Computed values

compound  space group  case  method  remark  result
ordered Cs$_{0.8}$K$_{0.2}$H  R$\bar{3}$m, #166  -  DFT-PBEsol  -  lowest zone-centre optic mode frequency (negative when imaginary) 26.11 cm-1; direction-averaged optical dielectric constant 3.256; direction-averaged n(0) 1.804; birefringence (n$_e$ − n$_o$) 0.007
Cs2Ag2HfS4  C222  -  DFT-PBEsol  -  volume per atom 27.8 Å^3/atom
BiTaO$_5$  P4/n, #85  -  DFT-r2SCAN  -  CBM effective mass 0.49 m_0
MgSnSe$_2$  P6$_3$mc, #186  +1.6% uniaxial strain along [1-100], other dimensions held  DD-PBE0  -  calculated band gap 1.61 eV
AlGaNbTi  Pmmm, #47  +2% biaxial strain in the (100) plane  DFT-HSE06  without LO-TO splitting  ω$_{max}$(Γ) 324 cm-1
RuLiF$_6$  P312, #149  -  r²SCAN-L  -  maximum local spin moment 2.082 μB
TiZrGe  I4/mmm, #139  -  SevenNet-l3i5 (machine-learned potential)  -  lowest zone-centre optic mode frequency (negative when imaginary) 97.56 cm-1
TiF  R$\bar{3}$m, #166  +1% biaxial strain in the (0001) plane  rVV10  -  calculated band gap 0.00 eV
Sr$_2$Ag$_3$NaS$_4$  Cm, #8  -  DFT (LDA)  -  CBM effective mass 0.17 m_0
Al$_2$S$_3$  I4$_1$md, #109  -  SCAN+rVV10  -  volume per atom 23.4 Å^3/atom
AlCoIrZr  F$\bar{4}$3m, #216  +2.4% biaxial strain in the (001) plane  HISS  -  DOS within ~0.2 eV of E$_F$ 0.202 states/eV per atom; electron spin polarization in an energy window around E$_F$ 100 %; maximum local spin moment 1.690 μB; E(ε) − E(0) 14.94 meV per atom; average in-plane stress (σ$_{xx}$ + σ$_{yy}$)/2 (tensile > 0) 6.555 GPa
PbSn3Se2S2  Cmmm  -  SOGGA11  -  G$_{VRH}$ 30.61 GPa; VRH Young's modulus 79.30 GPa; Γ-point frequency of the computational cell's topmost phonon branch 217.0 cm-1; Poisson's ratio ν$_H$ in the Hill approximation 0.296; speed of sound (longitudinal, polycrystalline) 4.029 km/s; S-wave velocity of the polycrystalline material 2.171 km/s
AlGaCdSSe$_3$  P1, #1  +2% biaxial strain in the (001) plane  SevenNet-0 (machine-learned potential)  -  volume per atom 26.5 Å^3/atom
NiZnHf  I4mm, #107  -  DFT-PBEsol  -  lowest zone-centre optic mode frequency (negative when imaginary) 135.2 cm-1
PtHgCl$_6$  C2/m, #12  +3% uniaxial strain along [001]  TASK  -  calculated band gap 1.75 eV
HfAsN  P4/nmm, #129  -  DFT-r2SCAN  -  ΔH$_f$ -1.25 eV per atom